First-principles data

Q: What does r2SCAN+rVV10 with HSE06 band edges give for a bilayer with bismuth tellurochloride on top of gallium selenide (remark: this method failed a lab check: barrier for holes)?
A: The band offset VBM(GaSe) − VBM(BiTeCl) is 0.820 eV.

Q: What does r2SCAN+rVV10 with HSE06 band edges give for MoSeTe on BiClTe (remark: this method failed a lab check: barrier for holes)?
A: The band offset VBM(BiClTe) − VBM(MoSeTe) is -0.860 eV.